Simulation summary

r2SCAN+rVV10 predicts that Ca2MgN in R-3m has a ΔHf of -0.66 eV atom⁻¹.
DFT (PBEsol) predicts that ZrPtP in P63/mmc has a ΔHf of -1.14 eV atom⁻¹.
r2SCAN meta-GGA predicts that NaLuTi2O6 in Pmn21 has a ΔHf of -3.30 eV atom⁻¹.
HSE06 hybrid DFT predicts that BiCd4O(BO3)3 in Cm has a ΔHf of -1.73 eV atom⁻¹.
r2SCAN meta-GGA predicts that ScGa(CN2)3 in P-6c2 has a ΔHf of -0.39 eV atom⁻¹.
DFT (PBEsol) predicts that Ni6Be5Si4 in P-3m1 has a ΔHf of -0.48 eV atom⁻¹.
r2SCAN+rVV10 gives NaEuCl4 in P-1 a ΔHf of -2.28 eV atom⁻¹.
HSE06 hybrid DFT gives LiSbS2 in Pmn21 a ΔHf of -0.69 eV atom⁻¹.
r2SCAN+rVV10 predicts that Na4In2PbSn in Pmmm has a ΔHf of -0.18 eV atom⁻¹.
r2SCAN+rVV10 gives LuBr2 in P-3m1 a ΔHf of -1.66 eV atom⁻¹.
r2SCAN meta-GGA predicts that Li3NiMoO5 in P-1 has a ΔHf of -2.03 eV atom⁻¹.
r2SCAN+rVV10 gives BaPdSbF in P4/nmm a ΔHf of -2.09 eV atom⁻¹.